Computed values

| Crystal | Space group | Theory | Remark | Formation enthalpy [eV atom⁻¹] |
|---|---|---|---|---|
| orthorhombic Ca₂GeAs₂ | Cmc2₁, no. 36 | PET-OMat-S (machine-learned potential) | - | -0.8 |
| monoclinic Ti₂CuAl | P2₁/m, no. 11 | PET-MAD-S 1.6 (machine-learned potential) | - | -0.2 |
| cubic Ba₂IrZnO₆ | Fm-3m, no. 225 | GGA-PBEsol | - | -1.9 |
| Fe5Pt4Ni | P4/mmm | rev-vdW-DF2 | doubtful: it includes the strain energy of another functional's geometry | -0.1 |
| cubic Be₆CdHgS₈ | F-43m, no. 216 | HSE06 hybrid DFT | - | -0.9 |
| Pb2Hg2ZnTe5 | I-4m2 | AM05 | - | -0.2 |
| tetragonal TaMnNi₂ | P4/mmm, no. 123 | RPA@PBEsol | doubtful: it includes the strain energy of another functional's geometry | -0.2 |
| C3H5ClN2O | P21/c | DFT-LDA | doubtful: it includes the strain energy of another functional's geometry | -0.4 |
| orthorhombic BaZnCdGa₂ | Imm2, no. 44 | r²SCAN+SOC | - | -0.4 |
| cubic NbWCr₂ | Fm-3m, no. 225 | HSE06 hybrid DFT | doubtful: it includes the strain energy of another functional's geometry | 0.5 |
| trigonal Cs₃RbNa₂BiAs | P3m1, no. 156 | GGA-PBEsol | - | -0.4 |
| Pd4LiAg2 | Immm | HSE06 hybrid DFT | - | -0.2 |